Compound & Symmetry & Functional & Remark & Result \\
\hline
CoZn$_3$Te$_4$ & P-42m, No. 111 & DFT (r2SCAN) & - & directional harmonic mean hole mass ⟨1/m$_h$*⟩⁻¹ 0.602 m_0; VRH shear modulus G 24.19 GPa; polycrystalline Young's modulus (Hill) 62.48 GPa; elastic modulus C$_{11}$ 71.05 GPa; elastic modulus C$_{12}$ 39.82 GPa; elastic modulus C$_{13}$ 39.34 GPa \\
Rb$_2$PbCl$_6$ (rubidium hexachloroplumbate) & P-3m1, No. 164 & HISS+SOC & doubtful & directional harmonic mean hole mass ⟨1/m$_h$*⟩⁻¹ 1.522 m_0 \\
Ge$_2$BiGaSe$_5$ & Cm, No. 8 & TASK & - & directional harmonic mean hole mass ⟨1/m$_h$*⟩⁻¹ 0.400 m_0 \\
CsGaF$_4$ & P4/mmm, No. 123 & DFT-PBEsol & - & directional harmonic mean hole mass ⟨1/m$_h$*⟩⁻¹ 2.201 m_0; VRH shear modulus G 28.70 GPa; polycrystalline Young's modulus (Hill) 73.65 GPa; elastic modulus C$_{11}$ 166.5 GPa; elastic modulus C$_{12}$ 22.51 GPa \\
RbCdIrBrCl$_5$ & P1, No. 1 & DFT-PBEsol & doubtful & directional harmonic mean hole mass ⟨1/m$_h$*⟩⁻¹ 2.442 m_0 \\
NaCuGaBO$_4$ & I-4, No. 82 & r2SCAN+D4 & - & directional harmonic mean hole mass ⟨1/m$_h$*⟩⁻¹ 7.065 m_0 \\
In4Al3As2P5 & R3m & DFT-PBEsol & - & directional harmonic mean hole mass ⟨1/m$_h$*⟩⁻¹ 0.196 m_0; VRH shear modulus G 35.07 GPa; polycrystalline Young's modulus (Hill) 90.25 GPa; elastic modulus C$_{11}$ 123.8 GPa; elastic modulus C$_{12}$ 46.76 GPa \\
BaSrCrTaO$_6$ & F-43m, No. 216 & DFT (r2SCAN) & not the ground state; doubtful & directional harmonic mean hole mass ⟨1/m$_h$*⟩⁻¹ 2.736 m_0 \\
AuPO$_4$ (gold(III) phosphate) & I-4, No. 82 & DFT-PBEsol & doubtful: two programs disagree under PBEsol & directional harmonic mean hole mass ⟨1/m$_h$*⟩⁻¹ 3.217 m_0 \\
BaPb2F6 & Immm & AM05 & doubtful & directional harmonic mean hole mass ⟨1/m$_h$*⟩⁻¹ 2.885 m_0 \\
Rb$_2$NaLiZn$_2$Se$_4$ & C222, No. 21 & optB88-vdW & doubtful & directional harmonic mean hole mass ⟨1/m$_h$*⟩⁻¹ 1.122 m_0 \\
AlSiTe$_3$ & C2/m, No. 12 & MVS & doubtful & directional harmonic mean hole mass ⟨1/m$_h$*⟩⁻¹ 0.619 m_0 \\
Ga$_2$AlAsS$_3$ & Cm, No. 8 & LDA+SOC & - & directional harmonic mean hole mass ⟨1/m$_h$*⟩⁻¹ 0.528 m_0 \\
Y$_2$SSe$_2$ & C2/m, No. 12 & DFT (r2SCAN) & - & directional harmonic mean hole mass ⟨1/m$_h$*⟩⁻¹ 0.506 m_0 \\
MgHgS$_2$ & R-3m, No. 166 & DFT-PBEsol & - & directional harmonic mean hole mass ⟨1/m$_h$*⟩⁻¹ 0.963 m_0 \\
NaCaP & P-62m & DFT (r2SCAN) & - & directional harmonic mean hole mass ⟨1/m$_h$*⟩⁻¹ 0.532 m_0 \\
Au$_2$Al$_2$SeS$_3$ & Pm, No. 6 & r2SCAN+rVV10+SOC & - & directional harmonic mean hole mass ⟨1/m$_h$*⟩⁻¹ 0.304 m_0; excess enthalpy over a mechanical mixture of Pccm AuAlS$_2$ and Pccm AuAlSe$_2$ 1.278 meV atom⁻¹ \\
Sr$_2$Ca$_3$Bi$_2$O$_2$ & P-4m2, No. 115 & mBEEF & - & directional harmonic mean hole mass ⟨1/m$_h$*⟩⁻¹ 0.235 m_0; excess enthalpy over a mechanical mixture of P4/mmm Sr$_5$Bi$_2$O$_2$ and P4/mmm Ca$_5$Bi$_2$O$_2$ 9.919 meV atom⁻¹ \\
CsK$_2$In$_2$I$_5$ & C2/m, No. 12 & DFT-PBEsol & - & directional harmonic mean hole mass ⟨1/m$_h$*⟩⁻¹ 1.503 m_0; VRH shear modulus G 5.68 GPa; polycrystalline Young's modulus (Hill) 14.94 GPa; Γ-point frequency of the computational cell's topmost phonon branch 112.2 1/cm; excess enthalpy over a mechanical mixture of C2/m Cs$_3$In$_2$I$_5$ and C2/m K$_3$In$_2$I$_5$ 3.535 meV atom⁻¹; Poisson's ratio (Hill) 0.316 \\
Li$_2$CdGeSe$_2$Te$_2$ & C2, No. 5 & DFT (LDA) & - & directional harmonic mean hole mass ⟨1/m$_h$*⟩⁻¹ 0.453 m_0 \\
Sr$_3$CaS$_3$O & Amm2, No. 38 & r2SCAN+D3(BJ)-ATM & - & directional harmonic mean hole mass ⟨1/m$_h$*⟩⁻¹ 0.742 m_0; Γ-point frequency of the computational cell's topmost phonon branch 318.4 1/cm; excess enthalpy over a mechanical mixture of Cmmm Sr$_3$CaO$_4$ and Cmmm Sr$_3$CaS$_4$ 121.7 meV atom⁻¹ \\
kesterite-type Li$_2$CuPS$_4$ & - & optB88-vdW & - & directional harmonic mean hole mass ⟨1/m$_h$*⟩⁻¹ 1.307 m_0 \\
MgScGaO$_4$ & Imma, No. 74 & DFT-PBEsol & doubtful & directional harmonic mean hole mass ⟨1/m$_h$*⟩⁻¹ 1.093 m_0 \\
Ba$_2$Sb$_2$O$_5$ & P2$_1$/c, No. 14 & hybrid DFT (HSE06) & doubtful & directional harmonic mean hole mass ⟨1/m$_h$*⟩⁻¹ 1.405 m_0 \\
Mg4TeO3 & P63mc & DFT-PBEsol & - & directional harmonic mean hole mass ⟨1/m$_h$*⟩⁻¹ 1.003 m_0; elastic modulus C$_{11}$ 74.84 GPa; elastic modulus C$_{12}$ 74.62 GPa; elastic modulus C$_{13}$ 54.88 GPa; elastic modulus C$_{33}$ 175.2 GPa; elastic modulus C$_{44}$ 24.04 GPa \\
Y$_2$ZnTiO$_6$ & R-3, No. 148 & DFT-PBEsol & - & directional harmonic mean hole mass ⟨1/m$_h$*⟩⁻¹ 1.012 m_0; VRH shear modulus G 51.25 GPa; polycrystalline Young's modulus (Hill) 135.6 GPa; elastic modulus C$_{11}$ 270.6 GPa; elastic modulus C$_{12}$ 155.6 GPa \\
MgZn$_3$STe$_3$ & Amm2, No. 38 & DFT-PBEsol & - & directional harmonic mean hole mass ⟨1/m$_h$*⟩⁻¹ 0.231 m_0; VRH shear modulus G 19.61 GPa; polycrystalline Young's modulus (Hill) 51.89 GPa; Poisson's ratio (Hill) 0.323; longitudinal sound speed in the polycrystalline material 3.905 km/s \\
CdZn$_3$S$_3$Se & R3m, No. 160 & TASK & - & directional harmonic mean hole mass ⟨1/m$_h$*⟩⁻¹ 0.506 m_0 \\
GaB$_4$As$_4$Sb & Imm2, No. 44 & optB88-vdW & doubtful: the gap is so narrow that the bands may be inverted & directional harmonic mean hole mass ⟨1/m$_h$*⟩⁻¹ 0.224 m_0 \\
ZrSnS$_4$ & I-4, No. 82 & DFT-PBEsol & doubtful & directional harmonic mean hole mass ⟨1/m$_h$*⟩⁻¹ 1.053 m_0 \\
AuScO$_2$ & R-3m, No. 166 & OFR2 & doubtful & directional harmonic mean hole mass ⟨1/m$_h$*⟩⁻¹ 0.386 m_0 \\
RbLi2CuSe2 & I4mm & DFT (r2SCAN) & - & directional harmonic mean hole mass ⟨1/m$_h$*⟩⁻¹ 0.992 m_0; median ħω of optical transitions 5.968 eV \\